DFT results

Compound & Symmetry & Method & Bulk modulus [GPa] \\
\hline
triclinic Ba2 Cu2 F12 V1 & P1̄, #2 & r²SCAN+U & 57 \\
tetragonal Mg1 S2 Zn1 & P4̄m2, #115 & r²SCAN+rVV10 & 70 \\
tetragonal Al1 Cu1 Mg2 Se4 & I4̄2m, #121 & DFT (r2SCAN) & 58 \\
tetragonal As4 Nb5 Pd4 & I4/m, #87 & DFT (r2SCAN) & 181 \\